Computed values

formula & theory & remark & log10 k_fwd (s⁻¹ per site, unit coverages) at 200 °C & log10 k_fwd (s⁻¹ per site, unit coverages) at 300 °C & log10 k_fwd (s⁻¹ per site, unit coverages) at 400 °C & log10 kb (s⁻¹ per site, unit coverages) at 300 °C \\
\hline
elementary step cyclo[C(CCH)CHCH(O)CHCHCH]* + O* -> cyclo[C(CC)CHCH(O)CHCHCH]* + OH* on the Mo(111) surface & harmonic transition-state theory on optB88-vdW//rev-vdW-DF2 & the same calculation in rev-vdW-DF2 missed its lab check on barriers & 2.4 & 4.3 & 5.6 & 4.1 \\